PBE+D3(BJ) gives a sheet of 1T-TiSe2 [P-3m1] (5 layers) a work function of 5.33 eV.
r²SCAN gives a free-standing 2D crystal of PdTaNbSe6 [Cm] (2 layers) a work function of 5.27 eV.
PBEsol predicts that a (10-10) slab of tungsten mononitride (WN) [P6_3mc] (5.0 Å film) has a work function of 5.00 eV. In experiments on WN (phase not stated), the work function is 5 eV.
LDA predicts that the (010) surface of HfTi3N4 [C2/m] (4.6 Å film) has a work function of 3.66 eV.
PBEsol gives a (10-10) slab of manganese(II) selenide (MnSe) [P6_3/mmc] (13.1 Å film) (remark: not the ground state) a work function of 4.79 eV.
vdW-DF2 predicts that a (0001) film of Ga (about 12 Å thick) has a work function of 4.53 eV.
r²SCAN gives a (010) slab of Zr4CN3 [C2/m] (6.5 Å film) a work function of 2.96 eV.
HSE03 gives a (110)-oriented slab of HfNiSi (about 10 Å thick (on the ordered crystal's own axes), with Pd for the outermost Hf) (remark: doubtful: this k-mesh is coarse for a metal) a work function of 4.64 eV.
PBEsol predicts that a (110) slab of TiHfCN [P4/mmm] (6.7 Å film) has a work function of 3.02 eV.
r2SCAN+D3(BJ)-ATM gives a free-standing 2D crystal of TaSnS4 [P2/m] (1 layer) a work function of 5.59 eV.
r²SCAN predicts that a sheet of HfZrS2Te2 has a work function of 5.06 eV.
PBEsol gives a (111) slab of L12 LuPd3 (6.9 Å film) a work function of 4.43 eV.
PBEsol gives a (110) slab of L10 NiFe [P4/mmm] (7.0 Å film) a work function of 4.73 eV.
PBE gives a (100)-oriented slab of TiNiSi2 (about 8 Å thick (on the ordered crystal's own axes), with Ta for the outermost Ti) a work function of 4.43 eV.
PBEsol predicts that a (010) slab of IrAl3 [C2/m] (8.7 Å film) has a work function of 4.40 eV.
r²SCAN gives a (001)-oriented slab of CoAl6 (about 13 Å thick) a work function of 4.07 eV.
vdW-DF-cx gives a (100) slab of TaNbCTe [Imm2] (6.4 Å film) a work function of 3.74 eV.
PBE+D3(BJ) gives a free-standing 2D crystal of WReS2Te2 [Pm] (2 layers) (remark: doubtful) a work function of 3.80 eV.
HSE06 gives a (10-10)-oriented slab of strontium (Sr) (about 11 Å thick, with Mg for the outermost Sr) (remark: doubtful: this k-mesh is coarse for a metal) a work function of 2.82 eV.
r²SCAN gives the V_S (q = 0) defect in a sheet of titanium(IV) sulfide (TiS2) (48-atom cell) a work function of 5.60 eV.
PBEsol predicts that a (100) slab of Cu2NiSn [Pmmn] (6.4 Å film) has a work function of 4.67 eV.
LDA predicts that a (110) slab of PtNiSi2 [P4mm] (4.6 Å film) has a work function of 5.19 eV.
PBE gives the (100) surface of NaAlGe [P4/nmm] (10.5 Å film) a work function of 3.50 eV.
PBEsol predicts that a (100) slab of MoFeGa [I4mm] (4.3 Å film) (remark: doubtful) has a work function of 4.19 eV.